When electrons in Sc4GeTe4 (space group C2/m) is calculated with HSE06 + SOC, the Seebeck coefficient (1e+18 cm⁻³ doping, 600 K) is -31 uV/K, the Seebeck coefficient (1e+19 cm⁻³ doping, 600 K) is -33 uV/K, the Seebeck coefficient (1e+20 cm⁻³ doping, 600 K) is -42 uV/K and the Seebeck coefficient (1e+21 cm⁻³ doping, 600 K) is -44 uV/K.

When monoclinic BiCuO₂ (space group P2₁/m) is calculated with r²SCAN and r²SCAN+rVV10, the ωLO,max is 689 cm⁻¹.

We ran DFT-r2SCAN on monoclinic Ba₃PtAl₁₀O₂₀ (space group C2/m) and found that its square root of the per-axis mean-square displacement (MSD) of Ba at 298 K is 0.091 Å, its square root of the per-axis mean-square displacement (MSD) of Pt at 298 K is 0.052 Å, its square root of the per-axis mean-square displacement (MSD) of Al at 298 K is 0.064 Å and its square root of the per-axis mean-square displacement (MSD) of O at 298 K is 0.082 Å.

When wittichenite-type Cu₃SbS₃ is calculated with HSE06 + SOC, the undoped conductivity σ along lattice vector a divided by scattering time τ at 900 K is 8e-05 ×10¹⁸ per Ω m s, the conductivity-to-relaxation-time ratio (undoped, b direction, 900 K) is 3.8e-05 ×10¹⁸ per Ω m s and the relaxation-time-normalized electrical conductivity of the undoped crystal parallel to the c axis at 900 K is 8.8e-05 ×10¹⁸ per Ω m s.